Computed values

[revPBE] diamond cubic Si [Fd-3m], (111) surface, 18.8 Å film, hydrogen-capped: IP = 4.7 eV
[optB88-vdW] ordered W0.5Mo0.5O3 [Pm, #6], atomically thin sheet, 1L (remark: doubtful: it includes the strain energy of another functional's geometry): formation energy from the elements = -2.2 eV/atom
[r2SCAN meta-GGA] sinoite (Si2N2O): effective mass of electrons = 0.46 m_0
[DFT (PBE)] w-BN [P63mc], neutral H interstitial, 36-atom cell: computed widest DOS gap near the Fermi level EF = 3.078 eV, computed occupied-unoccupied gap = 1.346 eV; vs experiment: undoped BN (phase not stated): band gap = 6.4 eV (300 K, indirect)
[DFT (PBEsol)] Mo3InTe3 [P63/m] (remark: doubtful): stiffness matrix element C44 = 28.78 GPa, Poisson's ratio νH in the Hill approximation = 0.248, polycrystalline longitudinal elastic wave velocity vl = 3.180 km s⁻¹, transverse elastic wave velocity in the polycrystal = 1.841 km s⁻¹, Debye temperature from elastic constants = 210.0 K
[optB88-vdW] Ta3Nb [Fm-3m], Li substituting for Ta (next to 4 Nb and 4 Ta), 1 in 24: density of electronic states g(E) within roughly 0.4 eV on either side of the Fermi level = 1.243 states/eV per atom
[DFT (PBEsol)] In2GaAs2Sb [Imm2], (010) surface, 13.1 Å film: EA = 4.2 eV
[DFT (PBEsol)] Al2B2P3N [Fmm2, #42]: isotropic shear modulus μ (Hill approximation) = 80.70 GPa, E_VRH = 202.7 GPa, highest Γ-point phonon frequency of the simulation cell = 762.6 cm^-1, AlBN2–AlBP2 mixing energy (P-4m2 endmembers as reference) = 134.2 meV/atom, Poisson's ratio νH in the Hill approximation = 0.256, polycrystalline longitudinal elastic wave velocity vl = 9.328 km s⁻¹
[r2SCAN meta-GGA] wurtzite Si0.5Ge0.5 [P6_3mc, #186]: a-axis lattice constant = 3.902 Å, unit-cell edge length c = 6.453 Å
[HSEsol] B3SbAs2 [Imm2], (010) surface, 10.5 Å film: computed band gap = 0.7 eV
[DFT (PBEsol)] NiCuAl2 [Imm2, #44], (100) face, 8.2 Å thick layer: work function φ = 4.3 eV
[r2SCAN meta-GGA] Bi2Te2S [R3m, #160], atomically thin sheet, 1L (remark: doubtful): IP = 5.5 eV